First-principles data

* amorphous SiO2 surface bearing 4.1 OH groups per nm², reaction [C2H3O2]* + HfCp(OMe)3 → OMe* + [C2H3O2]Hf(C5H5)(OMe)2 (HfCp(OMe)3 = (cyclopentadienyl)trimethoxohafnium) at a full inhibitor layer of acetic acid (bound by AcOH + OH* → C2H3O2* + H2O; 3.4 per nm²), supercell area of 1.45 nm²: ωB97M-V//r2SCAN+rVV10 (remark: not checked against measurements; one patch of a glass that a learned potential made; the slab has a lower form) apparent activation energy relative to the separated reactants -0.23 eV, energy barrier with respect to the adsorbed state 0.70 eV, ΔE, separated reactants → adsorbed products -1.45 eV, net reaction energy with reactants and products at infinite separation -0.38 eV